DFT results

When Ti5Fe4Ni (space group P4/mmm) is calculated with SevenNet-0 (machine-learned potential), the bulk modulus is 190 GPa.